Relaxed structures from a DFT study of Ni on Ga's site at the perfect basal screw dislocation in GaN (P63mc)

They can include metastable forms and reference structures, such as a clean host or a free molecule. Learned potentials proposed many of the starting structures, and made any amorphous part.

The defect in the perfect supercell (Ga287N288Ni, charge -1, net moment 2 μB), relaxed in r2SCAN:
576
Lattice="16.5425 -15.5511 0 16.5425 15.5511 0 0 0 12.7345" pbc="T T T"
N 18.386 -13.567 0.006
Ga 14.711 -12.97 -0.001
N 14.702 -11.01 0
N 20.227 -11.005 0.002
Ga 12.868 -10.375 0
Ga 18.382 -10.389 0.002
N 12.864 -8.419 0
N 18.381 -8.423 0.001
N 23.898 -8.418 0.001
Ga 9.188 -7.779 0
Ga 14.704 -7.784 0
Ga 20.218 -7.788 0.001
N 9.188 -5.826 0.001
N 14.703 -5.828 0
N 20.219 -5.829 0
N 25.735 -5.827 0
Ga 7.348 -5.184 0.001
Ga 12.865 -5.19 0.001
Ga 18.381 -5.194 0.001
Ga 23.896 -5.19 0
N 7.351 -3.234 0.002
N 12.866 -3.236 0.001
N 18.381 -3.238 0
N 23.895 -3.236 0
Ga 3.674 -2.567 0.005
Ga 9.186 -2.594 0.002
Ga 14.704 -2.599 0.001
Ga 20.218 -2.6 0
Ga 25.734 -2.597 -0.001
N 3.735 -0.648 0.022
N 9.193 -0.642 0.002
N 14.705 -0.645 0.001
N 20.218 -0.646 0
N 25.73 -0.643 -0.001
Ga 7.347 -0.007 0.005
Ga 12.866 -0.006 0.001
Ga 18.38 -0.008 0
Ga 23.894 -0.006 0
N 7.356 1.95 0.003
N 12.868 1.947 0.001
N 18.38 1.945 0
N 23.893 1.948 0
Ga 3.66 2.571 0.007
Ga 9.189 2.586 0.002
Ga 14.705 2.586 0
Ga 20.218 2.586 0
Ga 25.732 2.587 -0.001
N 9.194 4.541 0.001
N 14.706 4.538 0
N 20.218 4.537 0
N 25.73 4.54 0
Ga 7.353 5.177 0.001
Ga 12.868 5.179 0
Ga 18.381 5.178 0
Ga 23.893 5.179 0
N 12.868 7.13 0
N 18.38 7.128 -0.001
N 23.893 7.131 0
Ga 9.192 7.771 0
Ga 14.706 7.771 0
Ga 20.217 7.774 0
N 14.705 9.719 0
N 20.217 9.722 0.001
Ga 12.87 10.365 -0.001
N 15.622 -13.6 1.591
Ga 17.476 -12.981 1.577
N 11.945 -11.01 1.591
N 17.459 -11.006 1.598
Ga 15.626 -10.377 1.592
Ga 21.139 -10.376 1.592
N 10.107 -8.419 1.592
N 15.621 -8.418 1.592
N 21.141 -8.417 1.594
Ga 11.946 -7.781 1.592
Ga 17.462 -7.788 1.591
Ga 22.977 -7.782 1.593
N 6.433 -5.829 1.593
N 11.946 -5.827 1.592
N 17.461 -5.83 1.592
N 22.977 -5.827 1.592
Ga 10.107 -5.188 1.592
Ga 15.623 -5.192 1.592
Ga 21.138 -5.192 1.592
Ga 26.655 -5.187 1.591
N 4.597 -3.24 1.597
N 10.109 -3.235 1.593
N 15.623 -3.237 1.592
N 21.138 -3.237 1.592
N 26.652 -3.235 1.591
Ga 6.427 -2.589 1.595
Ga 11.945 -2.597 1.593
Ga 17.461 -2.6 1.592
Ga 22.976 -2.598 1.591
Ga 28.493 -2.594 1.59
N 0.91 -0.647 1.631
N 6.451 -0.64 1.606
N 11.949 -0.644 1.593
N 17.462 -0.646 1.592
N 22.974 -0.645 1.591
N 28.486 -0.642 1.59
Ga 4.591 -0.004 1.589
Ga 10.109 -0.005 1.594
Ga 15.623 -0.007 1.592
Ga 21.137 -0.007 1.592
Ga 26.653 -0.005 1.59
Ga 32.194 -0.008 1.583
N 10.112 1.949 1.594
N 15.624 1.946 1.592
N 21.137 1.946 1.592
N 26.649 1.949 1.591
N 4.604 1.954 1.6
Ga 6.432 2.586 1.595
Ga 11.948 2.587 1.593
Ga 17.462 2.585 1.592
Ga 22.975 2.586 1.591
Ga 28.491 2.586 1.59
N 6.439 4.543 1.595
N 11.95 4.54 1.592
N 17.462 4.537 1.592
N 22.974 4.539 1.592
Ga 10.111 5.179 1.592
Ga 15.625 5.179 1.592
Ga 21.137 5.179 1.591
Ga 26.651 5.179 1.591
N 10.112 7.133 1.592
N 15.625 7.129 1.592
N 21.136 7.13 1.592
Ga 11.95 7.772 1.591
Ga 17.463 7.774 1.59
Ga 22.973 7.772 1.592
N 11.949 9.724 1.591
N 17.463 9.722 1.59
Ga 15.627 10.369 1.589
Ga 21.135 10.367 1.592
N 15.624 12.313 1.588
Ga 17.467 12.984 1.587
N 18.384 -13.597 3.189
Ga 14.709 -12.968 3.178
N 14.701 -11.01 3.184
N 20.221 -11.007 3.186
Ga 12.867 -10.374 3.183
Ga 18.38 -10.377 3.183
N 12.864 -8.419 3.184
N 18.382 -8.417 3.186
N 23.898 -8.418 3.185
Ga 9.188 -7.779 3.184
Ga 14.704 -7.783 3.183
Ga 20.219 -7.784 3.184
N 9.189 -5.827 3.185
N 14.703 -5.828 3.184
N 20.219 -5.827 3.184
N 25.735 -5.826 3.183
Ga 7.349 -5.185 3.184
Ga 12.865 -5.19 3.184
Ga 18.38 -5.193 3.184
Ga 23.896 -5.189 3.184
N 7.354 -3.235 3.186
N 12.866 -3.236 3.185
N 18.38 -3.238 3.184
N 23.895 -3.235 3.183
N 29.41 -3.234 3.182
Ga 3.675 -2.59 3.182
Ga 9.188 -2.595 3.186
Ga 14.704 -2.599 3.184
Ga 20.218 -2.6 3.183
Ga 25.734 -2.596 3.183
N 3.684 -0.641 3.193
N 9.199 -0.643 3.189
N 14.705 -0.645 3.184
N 20.218 -0.646 3.183
N 25.73 -0.643 3.182
N 31.24 -0.64 3.181
Ga 1.838 -0.005 3.163
Ga 7.357 -0.003 3.189
Ga 12.867 -0.006 3.185
Ga 18.38 -0.007 3.184
Ga 23.894 -0.006 3.183
Ga 29.412 -0.004 3.18
N 12.868 1.948 3.185
N 18.38 1.946 3.184
N 23.893 1.948 3.183
N 7.359 1.952 3.189
N 29.406 1.951 3.183
Ga 3.676 2.584 3.183
Ga 9.192 2.588 3.186
Ga 14.705 2.586 3.184
Ga 20.218 2.586 3.183
Ga 25.732 2.587 3.183
N 9.195 4.542 3.185
N 14.706 4.538 3.184
N 20.218 4.538 3.184
N 25.73 4.541 3.183
Ga 7.354 5.178 3.185
Ga 12.868 5.179 3.184
Ga 18.38 5.179 3.183
Ga 23.893 5.179 3.183
N 12.869 7.132 3.183
N 18.38 7.129 3.183
N 23.893 7.131 3.184
Ga 9.193 7.771 3.184
Ga 14.707 7.773 3.183
Ga 20.218 7.772 3.184
N 14.706 9.723 3.182
N 20.219 9.72 3.185
Ga 12.871 10.366 3.182
Ga 18.381 10.368 3.181
N 18.384 12.311 3.182
Ga 14.71 12.962 3.177
N 15.623 -13.601 4.774
Ga 17.465 -12.966 4.772
N 11.944 -11.01 4.775
N 17.461 -11.008 4.777
Ga 15.624 -10.376 4.775
Ga 21.138 -10.374 4.776
N 10.107 -8.418 4.776
N 15.622 -8.419 4.776
N 21.14 -8.418 4.777
Ga 11.946 -7.781 4.775
Ga 17.462 -7.784 4.776
Ga 22.977 -7.782 4.776
N 6.432 -5.827 4.776
N 11.946 -5.827 4.776
N 17.461 -5.828 4.776
N 22.977 -5.827 4.776
Ga 10.107 -5.188 4.776
Ga 15.623 -5.191 4.776
Ga 21.138 -5.191 4.776
Ga 26.655 -5.187 4.775
N 4.597 -3.235 4.778
N 10.11 -3.235 4.777
N 15.623 -3.237 4.776
N 21.137 -3.236 4.776
N 26.652 -3.235 4.774
Ga 6.431 -2.593 4.777
Ga 11.947 -2.597 4.777
Ga 17.461 -2.6 4.776
Ga 22.976 -2.598 4.775
Ga 28.493 -2.594 4.773
N 0.923 -0.639 4.778
N 6.439 -0.641 4.781
N 11.951 -0.644 4.778
N 17.462 -0.646 4.776
N 22.973 -0.644 4.774
N 28.485 -0.642 4.772
Ga 4.595 -0.003 4.777
Ga 10.112 -0.004 4.779
Ga 15.624 -0.007 4.776
Ga 21.137 -0.007 4.775
Ga 26.651 -0.004 4.774
Ga 32.172 -0.007 4.767
N 10.113 1.95 4.778
N 15.624 1.946 4.776
N 21.136 1.947 4.775
N 26.649 1.949 4.775
N 4.599 1.952 4.78
Ga 6.434 2.587 4.778
Ga 11.949 2.587 4.777
Ga 17.462 2.586 4.775
Ga 22.974 2.587 4.775
Ga 28.49 2.587 4.773
N 6.436 4.543 4.777
N 11.95 4.54 4.776
N 17.462 4.538 4.775
N 22.974 4.539 4.775
Ga 10.112 5.179 4.777
Ga 15.625 5.179 4.775
Ga 21.136 5.179 4.775
Ga 26.651 5.179 4.775
N 10.112 7.133 4.776
N 15.624 7.13 4.775
N 21.137 7.13 4.776
Ga 11.95 7.772 4.775
Ga 17.462 7.773 4.774
Ga 22.974 7.773 4.776
N 11.949 9.725 4.774
N 17.462 9.722 4.774
Ga 15.627 10.368 4.773
Ga 21.135 10.367 4.775
N 15.625 12.318 4.772
Ga 17.467 12.964 4.769
N 18.382 -13.597 6.367
Ga 14.706 -12.967 6.365
N 14.702 -11.01 6.367
N 20.22 -11.008 6.369
Ga 12.866 -10.374 6.367
Ga 18.38 -10.376 6.368
N 12.864 -8.418 6.367
N 18.381 -8.418 6.368
N 23.897 -8.418 6.368
Ga 9.188 -7.779 6.367
Ga 14.704 -7.783 6.367
Ga 20.219 -7.783 6.368
N 9.189 -5.827 6.368
N 14.703 -5.828 6.368
N 20.219 -5.828 6.368
N 25.734 -5.827 6.367
Ga 7.349 -5.186 6.368
Ga 12.865 -5.19 6.368
Ga 18.38 -5.192 6.368
Ga 23.896 -5.189 6.367
N 7.353 -3.234 6.37
N 12.867 -3.236 6.369
N 18.38 -3.237 6.368
N 23.894 -3.236 6.367
N 29.409 -3.234 6.365
Ga 3.675 -2.592 6.368
Ga 9.189 -2.595 6.369
Ga 14.704 -2.599 6.368
Ga 20.219 -2.599 6.367
Ga 25.733 -2.596 6.366
N 3.681 -0.64 6.371
N 9.194 -0.642 6.37
N 14.706 -0.645 6.368
N 20.218 -0.645 6.367
N 25.727 -0.643 6.364
N 31.243 -0.641 6.36
Ga 1.839 -0.002 6.359
Ga 7.352 -0.003 6.371
Ga 12.868 -0.006 6.369
Ga 18.38 -0.007 6.367
Ga 23.892 -0.005 6.366
Ga 29.41 -0.005 6.364
N 12.869 1.948 6.369
N 18.38 1.946 6.367
N 23.892 1.948 6.367
N 29.406 1.95 6.366
N 7.356 1.951 6.37
Ga 3.676 2.586 6.37
Ga 9.191 2.587 6.369
Ga 14.706 2.586 6.368
Ga 20.218 2.586 6.367
Ga 25.731 2.588 6.366
N 9.193 4.542 6.368
N 14.706 4.538 6.367
N 20.218 4.538 6.367
N 25.73 4.541 6.367
Ga 7.353 5.178 6.369
Ga 12.869 5.18 6.368
Ga 18.381 5.179 6.367
Ga 23.893 5.18 6.367
N 12.869 7.132 6.367
N 18.381 7.13 6.366
N 23.893 7.132 6.367
Ga 9.192 7.771 6.367
Ga 14.707 7.774 6.366
Ga 20.218 7.773 6.367
N 14.706 9.725 6.365
N 20.219 9.723 6.368
Ga 12.869 10.366 6.366
Ga 18.38 10.367 6.365
N 18.381 12.315 6.364
Ga 14.709 12.959 6.364
N 0.918 -0.641 7.936
N 15.621 -13.602 7.957
Ga 17.463 -12.967 7.962
N 11.944 -11.009 7.958
N 17.46 -11.009 7.959
Ga 15.623 -10.376 7.959
Ga 21.137 -10.375 7.962
N 10.107 -8.418 7.959
N 15.622 -8.419 7.959
N 21.14 -8.418 7.96
Ga 11.946 -7.781 7.959
Ga 17.462 -7.784 7.96
Ga 22.977 -7.782 7.96
N 6.432 -5.827 7.96
N 11.946 -5.827 7.96
N 17.461 -5.828 7.96
N 22.977 -5.827 7.959
Ga 10.107 -5.188 7.96
Ga 15.623 -5.192 7.96
Ga 21.138 -5.191 7.96
Ga 26.654 -5.188 7.958
N 4.596 -3.234 7.96
N 10.11 -3.235 7.961
N 15.623 -3.237 7.96
N 21.138 -3.237 7.959
N 26.65 -3.235 7.957
Ga 6.43 -2.593 7.962
Ga 11.946 -2.597 7.96
Ga 17.461 -2.6 7.96
Ga 22.976 -2.598 7.959
Ga 28.491 -2.594 7.957
N 6.436 -0.641 7.962
N 11.95 -0.644 7.96
N 17.462 -0.646 7.959
N 22.974 -0.644 7.958
N 28.478 -0.642 7.951
Ga 4.591 -0.004 7.968
Ga 10.11 -0.004 7.961
Ga 15.624 -0.007 7.96
Ga 21.137 -0.007 7.959
Ga 26.647 -0.004 7.955
Ga 32.167 -0.008 7.957
N 10.113 1.95 7.961
N 15.625 1.946 7.96
N 21.136 1.947 7.959
N 26.648 1.95 7.957
N 4.597 1.951 7.962
Ga 6.432 2.586 7.963
Ga 11.949 2.587 7.96
Ga 17.462 2.586 7.959
Ga 22.975 2.587 7.959
Ga 28.489 2.588 7.957
N 6.436 4.542 7.96
N 11.95 4.54 7.959
N 17.462 4.538 7.959
N 22.974 4.539 7.959
Ga 10.111 5.179 7.96
Ga 15.625 5.179 7.959
Ga 21.137 5.179 7.959
Ga 26.65 5.179 7.959
N 10.112 7.133 7.959
N 15.624 7.129 7.958
N 21.137 7.13 7.959
Ga 11.95 7.772 7.959
Ga 17.462 7.772 7.958
Ga 22.974 7.773 7.96
N 11.948 9.724 7.957
N 17.461 9.72 7.956
Ga 15.626 10.367 7.958
Ga 21.135 10.367 7.961
N 15.623 12.317 7.957
Ga 17.464 12.962 7.957
N 18.379 -13.6 9.547
N 14.701 -11.009 9.549
N 29.405 -3.236 9.548
Ga 25.734 -2.596 9.55
N 25.729 -0.643 9.549
N 31.219 -0.642 9.533
Ga 1.825 -0.008 9.549
Ga 29.399 -0.003 9.543
N 29.403 1.952 9.548
Ga 14.706 7.771 9.55
N 14.704 9.72 9.548
Ga 12.869 10.365 9.55
Ga 18.381 10.364 9.549
N 18.383 12.306 9.542
Ga 14.706 -12.967 9.551
N 20.22 -11.01 9.552
Ga 12.866 -10.374 9.55
Ga 18.379 -10.378 9.554
N 12.864 -8.418 9.551
N 18.381 -8.419 9.551
N 23.898 -8.418 9.551
Ga 9.188 -7.779 9.551
Ga 14.704 -7.784 9.552
Ga 20.219 -7.784 9.552
N 9.188 -5.827 9.552
N 14.703 -5.828 9.551
N 20.219 -5.828 9.551
N 25.734 -5.827 9.55
Ga 7.349 -5.185 9.553
Ga 12.865 -5.19 9.552
Ga 18.38 -5.193 9.552
Ga 23.896 -5.19 9.551
N 7.352 -3.234 9.553
N 12.866 -3.236 9.552
N 18.381 -3.238 9.551
N 23.894 -3.236 9.55
Ga 3.672 -2.591 9.556
Ga 9.187 -2.595 9.553
Ga 14.704 -2.599 9.552
Ga 20.219 -2.6 9.551
N 3.675 -0.641 9.554
N 9.194 -0.642 9.551
N 14.705 -0.645 9.552
N 20.218 -0.646 9.551
Ga 7.351 -0.003 9.555
Ga 12.867 -0.006 9.552
Ga 18.38 -0.007 9.551
Ga 23.894 -0.006 9.55
N 12.868 1.948 9.552
N 18.381 1.946 9.551
N 23.892 1.948 9.55
N 7.356 1.951 9.553
Ga 3.673 2.581 9.559
Ga 9.19 2.587 9.553
Ga 14.705 2.586 9.551
Ga 20.218 2.586 9.551
Ga 25.732 2.587 9.55
N 9.194 4.541 9.552
N 14.706 4.538 9.551
N 20.218 4.538 9.551
N 25.73 4.541 9.551
Ga 7.353 5.177 9.553
Ga 12.868 5.179 9.551
Ga 18.381 5.179 9.551
Ga 23.893 5.18 9.551
N 12.868 7.131 9.551
N 18.38 7.129 9.55
N 23.892 7.132 9.551
Ga 9.192 7.77 9.551
Ga 20.218 7.772 9.551
N 20.22 9.72 9.551
Ga 14.705 12.961 9.55
N 0.854 -0.673 11.046
N 15.617 -13.6 11.138
N 11.944 -11.009 11.142
N 17.458 -11.008 11.139
Ga 15.626 -10.378 11.142
Ga 21.138 -10.377 11.147
N 10.107 -8.418 11.143
N 15.621 -8.419 11.143
N 21.14 -8.418 11.142
Ga 11.946 -7.781 11.143
Ga 17.462 -7.788 11.145
Ga 22.976 -7.782 11.143
N 6.432 -5.828 11.144
N 11.945 -5.827 11.143
N 17.461 -5.83 11.143
N 22.977 -5.827 11.143
Ga 10.107 -5.188 11.144
Ga 15.623 -5.193 11.143
Ga 21.138 -5.192 11.143
Ga 26.655 -5.188 11.142
N 4.594 -3.237 11.143
N 10.109 -3.235 11.144
N 15.623 -3.237 11.143
N 21.138 -3.237 11.143
N 26.651 -3.235 11.142
Ga 6.426 -2.59 11.145
Ga 11.945 -2.597 11.144
Ga 17.461 -2.6 11.143
Ga 22.976 -2.598 11.142
Ga 28.492 -2.594 11.141
N 6.441 -0.64 11.14
N 11.949 -0.644 11.144
N 17.462 -0.646 11.143
N 22.974 -0.645 11.142
N 28.484 -0.642 11.141
Ga 10.108 -0.005 11.145
Ga 15.624 -0.007 11.143
Ga 21.137 -0.007 11.143
Ga 26.651 -0.005 11.142
Ga 32.163 -0.008 11.128
N 10.112 1.949 11.144
N 15.624 1.946 11.143
N 21.137 1.946 11.143
N 26.649 1.949 11.142
N 4.599 1.952 11.145
Ga 6.429 2.584 11.146
Ga 11.948 2.586 11.144
Ga 17.462 2.585 11.143
Ga 22.975 2.586 11.142
Ga 28.491 2.586 11.142
N 6.438 4.542 11.143
N 11.95 4.539 11.143
N 17.462 4.537 11.143
N 22.974 4.539 11.143
Ga 10.111 5.179 11.144
Ga 15.625 5.179 11.143
Ga 21.137 5.179 11.143
Ga 26.651 5.179 11.143
N 10.112 7.132 11.143
N 15.624 7.129 11.142
N 21.137 7.13 11.143
Ga 11.95 7.772 11.143
Ga 17.462 7.773 11.143
Ga 22.973 7.773 11.143
N 11.949 9.723 11.142
N 17.462 9.721 11.142
Ga 15.623 10.363 11.142
Ga 21.134 10.369 11.145
N 15.613 12.304 11.139
Ga 17.453 12.969 11.13
Ga 17.472 -12.982 11.162
Ga 4.582 -0.007 11.166
N 29.407 -3.235 12.733
N 31.243 -0.643 12.73
Ni 1.824 -0.035 12.682
Ga 29.415 -0.005 12.733
N 29.406 1.95 12.733
Ga 18.38 10.377 12.733
N 18.379 12.32 12.728
Ga 14.709 12.959 12.732
